Computed values

| Crystal | Symmetry | Theory | Result |
|---|---|---|---|
| hexagonal Re$_{2}$N | P6$_{3}$/mmc, no. 194 | r2SCAN | states at the Fermi level per eV per atom of its element (Re 5d) 0.43; states at the Fermi level per eV per atom of its element (N 2p) 0.11 |
| trigonal NaBaAsO$_{4}$ | P3m1, no. 156 | r²SCAN shifted to the HSE06 gap | onset of direct absorption at 1 per μm 6.17 eV; calculated onset above band gap 0.58 eV; onset of direct absorption at 10 per μm 6.82 eV; direct absorption at 589 nm 0.00 per μm; efficiency of an ideal solar cell 0.5 μm thick by direct absorption 0.0 % |